DFT results

Compound, Space group, Method, Remark, Mixing energy relative to InBiO4 and TlBiO4 in the Cmcm structure [meV per atom]
TlInBi2O8, C2/m, r2SCANh, doubtful: the cell and its end members may not have kept one structure, 99.21